Calculated properties

At the HSE06 level, the (100) surface of Cs2AgCuBr6 (I4/mmm) (7.4 Å film) shows a surface energy γ of 0.10 J/m².
According to PBEsol, Ta$_5$W(110) surface (P4/mmm) (6.9 Å thick layer) has a surface energy γ of 2.79 J/m².
At the vdW-DF-cx level, Ta$_5$Fe(110) surface (P4/mmm) (9.0 Å thick layer) (remark: doubtful: it includes the strain energy of another functional's geometry) shows a surface energy γ of 2.99 J/m².
At the PET-OMAD-S (machine-learned potential) level, the (110) surface of Mg5Rh4Pd (P4/mmm) (6.6 Å film) shows a surface energy γ of 1.61 J/m².